{"formula": "bare monoclinic HfO2(001)", "case": "ordered monolayer of the alcohol C12H26O (R-OH → RO* + H*, R = dodecyl, H* on a surface anion), 3.79 molecules per nm², 1 per cell", "xc": "rev-vdW-DF2", "remark": "this kind of calculation missed its lab check; such changes were mostly too negative", "change in work function after coating, taken as the vacuum-level step with band bending neglected [eV]": -1.54}
{"formula": "a shorted capacitor of wurtzite Al0.67Sc0.33N (0001) between B-ended ZrB2(0001) electrodes", "case": "8 cation planes thick, ordered alloy with zigzag chains of the rarer cation, AlB2-type ZrB2 strained to fit the film, abrupt single-domain model, planes counted from the interface that the polarization points away from", "xc": "r²SCAN+rVV10", "remark": "not checked against measurements", "g(EF) for cation layer 7 [per eV per cation]": 0.0021, "g(EF) for cation layer 8 [per eV per cation]": 0.014}
{"formula": "an isolated pair of neutral S and I atoms", "case": "lowest electronic state found, head-on collision, by centre-of-mass energy", "xc": "scalar-relativistic PBE0", "remark": "not checked against measurements", "distance of closest approach at 1000 eV [Å]": 0.583, "distance of closest approach at 3000 eV [Å]": 0.3911}
{"formula": "a-InGaZnO4 (cooling rate 270 K/ps)", "case": "O atom (bonded to 3 In and 1 Zn; 2.78 Å from the defect) at an O vacancy (charge 0; the missing O was bonded to 2 In and 2 Zn; nearest metals In at 1.4 Å, Zn at 2.0 Å, Zn at 2.0 Å, Zn at 3.3 Å and Ga at 3.3 Å)", "xc": "DFT-r2SCAN", "remark": "such values missed their lab check; a learned potential made the glass; the structure isn't a minimum in HSE06; includes a lasting rearrangement of the glass", "¹⁷O C_Q [MHz]": -3.02, "quadrupolar asymmetry parameter ηQ": 0.57}
{"formula": "the reaction Si3H8* → SiH3SiHSiH3* + H* on Ru/Si-terminated CsCl-type RuSi(110) precovered with 1.2 dmbd per nm²", "case": "1.7 nm² cell, dmbd: 2,3-dimethylbutadiene", "xc": "RPBE//rev-vdW-DF2", "remark": "not checked against measurements; an adsorbate has partly split; it may split as it lands; a bond is so stretched that an adsorbate may be little more than its pieces; an adsorbed state may be short-lived", "ΔEr (each adsorbed species calculated separately) [eV]": 0.50}
{"formula": "polar orthorhombic (Pca21) HfO2 with La on 6.25% of the cation sites and compensating vacancies on 1.56% of the O sites", "case": "(001) film at +1% biaxial strain, one quasi-random Hf30La2O63 cell", "xc": "DFT (LDA)", "remark": "not checked against measurements", "lattice parameter a [Å]": 5.263, "b [Å]": 5.053, "lattice constant c [Å]": 5.009}
{"formula": "O at an interstitial site of the Σ5 (310)[001] symmetrical tilt boundary in CsCl-structured IrAl", "case": "one solute per 0.85 nm² of boundary area", "xc": "DFT-r2SCAN", "remark": "not checked against measurements", "minimum segregation energy over all sites, referenced to an interstitial site in bulk IrAl (negative = attractive) [eV]": -3.22}
{"formula": "antipolar orthorhombic (Pbca) HfO2 with Ce on 6.25% of the cation sites, with the dopants filling adjacent cation planes in turn, normal to the polar phase's c axis", "case": "fully relaxed Hf30Ce2O64 supercell", "xc": "DFT-r2SCAN", "shortest axis of the pseudocubic unit cell [Å]": 5.039, "length of the middle pseudocubic axis [Å]": 5.089, "long-axis lattice parameter of the pseudocubic cell [Å]": 5.249}
{"formula": "bare (110) face of NiAl", "case": "S atom (bonded to H and C, and to Ni of the surface) of intact adsorbed MeSH, adsorbed at a surface density of 1.08 × 10¹⁴ per cm²", "xc": "r²SCAN ΔSCF on r²SCAN+rVV10 geometries", "remark": "its lab check passed, but had no case like this", "EB(S 2p3/2) (EF = 0, calibrated to one experimental line) [eV]": 163.79}
{"formula": "unsupported (010) nanosheet comprising 6 cationic layers of orthorhombic Pca21-ZrO2", "case": "bulk P along [001], 2 surface oxygen per face per 27 Å² cell replaced, each by 2 fluorine atoms", "xc": "r²SCAN+rVV10", "remark": "not checked against measurements; it may have no barrier to the lower form; only metastable", "average cation Bader charge in cation layer 1 (counted from the surface with the higher vacuum level) [e]": 2.75, "average cation Bader charge in cation layer 2 (counted from the surface with the higher vacuum level) [e]": 2.68, "average cation Bader charge in cation layer 3 (counted from the surface with the higher vacuum level) [e]": 2.68, "average cation Bader charge in cation layer 4 (counted from the surface with the higher vacuum level) [e]": 2.68, "average cation Bader charge in cation layer 5 (counted from the surface with the higher vacuum level) [e]": 2.69, "average cation Bader charge in cation layer 6 (counted from the surface with the higher vacuum level) [e]": 2.78}
{"formula": "monoclinic gallia", "case": "Ga-site Tc, Ga site surrounded by 4 O atoms averaging 1.84 Å away, m_tot(q = +3) = 1 μB, m_tot(q = +2) = 2 μB, q = +2 not in its ground-state configuration", "xc": "HISS", "remark": "such values missed their lab check", "Eem^vert (e⁻ capture, initial q = +3) [eV]": 2.80, "vertical optical ionization energy, electron to the conduction band, initial charge state +2 [eV]": 5.25}
{"formula": "amorphous SiO2 surface bearing 4.1 OH groups per nm²", "case": "trimethylaluminium adsorbed on a full inhibitor layer of (dimethylamino)trimethylsilane (bound by SiMe3(NMe2) + H* → SiC3H9* + C2H7N; 2.8 per nm²), 1.45 nm² periodic slab model", "xc": "transition-state theory on optB88-vdW//r²SCAN+rVV10", "remark": "not checked against measurements; one patch of a glass that a learned potential made; the slab has a lower form; with estimated vibrations", "Arrhenius activation energy of molecular desorption at 250 °C [eV]": 0.56, "log10 k_des (k_des in s⁻¹) for desorption of the intact molecule at 150 °C": 9.1, "log10 k_des (k_des in s⁻¹) for desorption of the intact molecule at 250 °C": 10.4, "log10 k_des (k_des in s⁻¹) for desorption of the intact molecule at 350 °C": 11.3}
{"formula": "single aluminum atom adsorbed on the Al-terminated (101) facet of Al3V in the D022 phase", "case": "ideal bulk truncation, energetically most favorable termination", "xc": "r²SCAN + transition-state theory with r²SCAN vibrations", "remark": "this method missed its lab check on pure metals' adatoms; uses lower magnetic states in which it wasn't relaxed; this ideal face wouldn't be stable in equilibrium", "log10[Dd (cm²/s)] across [010] at T = 300 °C": -12.4}
{"formula": "a Si dangling bond (backed by three O) near the interface of SiO2 on Si0.5Ge0.5(001) strained to Si", "case": "3.2 Å into the amorphous SiO2 from interface 2", "xc": "DFT-HSE06", "remark": "one site in one model; shallow levels aren't counted", "stable charge from the valence band maximum to the conduction band minimum of Si0.5Ge0.5 [e]": 0.00}
{"formula": "initially bare W(110), after adsorbing 3.5 O per nm²", "case": "removal of one surface atom as W(g), 0.85 nm² cell", "xc": "r²SCAN+rVV10", "remark": "not checked against measurements; an upper bound", "removal energy of the most easily removed site found, with surface species providing any ligands [eV]": 10.10}
{"formula": "iridium", "sg": "Fm-3m", "case": "interstitial hydrogen paired with off-centre substitutional oxygen on the iridium site, supercell, N_sites = 108", "xc": "RPBE on rescaled r²SCAN geometries", "remark": "not checked against measurements; may include binding to the vacancy beside O", "maximum binding energy among the configurations examined (attraction positive) [eV]": 0.873}
{"formula": "dication [Ru(C4H4NO2)(H2O)5]²⁺ in water", "case": "octahedral, doublet, ligand bound by 1 amide N; ligand, in any protonation state: succinimidate", "xc": "B3LYP-D4/C-PCM with no outer waters", "O–H bond length for the most positively charged H [Å]": 0.974, "vibrational zero-point energy [kJ/mol]": 550.4, "Ru coordination number": 6}
{"formula": "rock-salt MgO with 2 Be for Mg in 16 formula units", "case": "lowest arrangement found, stress-free, space group Cc", "xc": "DFT (LDA)", "remark": "not checked against measurements", "theoretical electronic band gap [eV]": 4.8}
{"formula": "Ru(0001), with a quarter layer of O in hcp hollows (2×2)", "case": "Al atom (bonded to 3 N, and to O of the surface) of intact adsorbed Al(NMe2)3, coverage 0.99 per nm²", "xc": "PBEsol ΔSCF on r²SCAN+rVV10 geometries", "remark": "its lab check passed, but had no case like this; its calibration, in a metal, may not carry over", "EB(Al 2p3/2) (EF = 0, calibrated to one experimental line) [eV]": 72.96}
{"formula": "fcc Rh(110) with 8.2 O atoms per nm², deposited at random and annealed", "case": "mean of 2 samples, 123 Å² surface cell", "xc": "DFT-r2SCAN", "average Rh-O bonding distance, added atoms to substrate atoms [Å]": 1.96}
{"formula": "B-tantalum pentoxide", "sg": "C2/c", "case": "Si_O center, site 4e (2 × Ta, mean bond length 1.91 Å)", "xc": "DFT-r2SCAN", "remark": "a lower state may be missing", "number of unpaired electrons per defect of charge +6": 0.0, "number of unpaired electrons per defect of charge +4": 0.0, "number of unpaired electrons per defect of charge +2": 0.0}
{"formula": "Ga2Cl6 on clean Cu(111)", "case": "coverage 1.14 per nm², reacted: split into Ga2Cl3 (on Cu) and 3 × Cl (on Cu), 4 Ga-Cl bonds opened", "xc": "rev-vdW-DF2", "remark": "the same calculation in r2SCAN+rVV10 missed its lab check; other products may be lower", "reactive chemisorption energy, gas-phase reference (negative = exothermic) [eV]": -3.02}
{"formula": "reaction MoO2I2(g) + H2O(g) → Mo(s) + 3/2 O2(g) + 2 HI(g)", "xc": "optB88-vdW//rev-vdW-DF2", "remark": "this method missed its lab check, putting depositions too far uphill", "reaction energy (electronic) [eV]": 8.07, "ΔG at 200 °C with each gas at 1 bar [eV]": 6.92, "ΔG at 300 °C with each gas at 1 bar [eV]": 6.73, "ΔG at 400 °C with each gas at 1 bar [eV]": 6.54}
{"formula": "OH on Si(100)-(2×1) with each dimer atom capped by a single H", "case": "non-dissociative adsorption, θ = 0.85 nm⁻²", "xc": "HSE06-D3//r²SCAN+rVV10", "remark": "not checked against measurements; a bond of the surface opens", "E_ads (negative for stable adsorption) [eV]": -2.49}